EAM (force field) gives PtCu3 (I4/mmm, No. 139) an energy relative to the Pm-3m structure of -6.43 meV/atom.
MACE-MPA-0 (machine-learned potential) predicts that Ni3Si (P63/mmc, No. 194) has an energy relative to the Pm-3m structure of 26.38 meV/atom.
LDA predicts that Ni3Sn (I4/mmm) (remark: doubtful: it includes the strain energy of another functional's geometry) has an energy relative to the Pm-3m structure of 23.44 meV/atom.
WC gives cubic perovskite KTaO3 (initial structure: P4mm) (remark: doubtful: it includes the strain energy of another functional's geometry) an energy relative to the Pm-3m structure of -0.02 meV/atom.
PET-OMAD-S (machine-learned potential) predicts that PtPd3 (I4/mmm, No. 139) has an energy relative to the Pm-3m structure of 4.15 meV/atom.
vdW-DF predicts that Ti3In (I4/mmm, No. 139) (remark: doubtful: it includes the strain energy of another functional's geometry) has an energy relative to the Pm-3m structure of -8.38 meV/atom.
LDA (VWN) gives PdAg3 (I4/mmm, No. 139) (remark: doubtful: it includes the strain energy of another functional's geometry) an energy relative to the Pm-3m structure of 1.07 meV/atom.
HSEsol gives VZn3 (Cmcm, No. 63) (remark: doubtful: it includes the strain energy of another functional's geometry) an energy relative to the Pm-3m structure of 46.13 meV/atom.
WC predicts that Sc3GaO (Pmmm, No. 47) (remark: doubtful: it includes the strain energy of another functional's geometry) has an energy relative to the Pm-3m structure of 98.69 meV/atom.